According to SCAN, BaSrNiSbO6 in F-43m, cubic (remark: doubtful: the cell and its end members may not have kept one structure) has an energy of mixing from Ba2NiSbO6 and Sr2NiSbO6 in the Fm-3m structure of 7.568 meV/atom.